formula	symmetry	case	method	calculated band gap [eV]	experiment
Li3PSe4	P-43m	on the lattice of Li3PS4	HSE06	2.90	-
SnO	No. 186	-	HSE06	1.77	SnO (P4/nmm): band gap = 0.7 eV (indirect, approximate)
IrCo₃Sb₄Te₄	No. 146	-	SCAN	0.42	-
B₂PAs	No. 122	-4.5% strain along the [110] axis, no transverse cell relaxation	GFN1-xTB (tight binding)	1.19	-
ScRbS₂	No. 194	-	r2SCAN	2.17	-
RbCsBr2	R-3m	-	evGW0@r2SCAN	7.38	-
MgAs₂O₆	No. 12	-	r2SCAN+D3(BJ)	3.29	-
BaMgZrSe4	P4/nbm	+0.8% biaxial strain in the (001) plane	optB88-vdW	2.39	-
SnSiGe₃O₉	No. 5	-	HSE06	4.61	-
NaCl-type CsBr	-	-	GW (G₀W₀@HSE06)	7.15	CsBr (Pm-3m): band gap = 7.3 eV
CaMgVI6	P312	+2% biaxial strain in the (0001) plane	r2SCAN+D3(BJ)+SOC	2.30	-
MoZrN	No. 129	ε_[110] = -0.5%, uniaxial	TM	0.00	-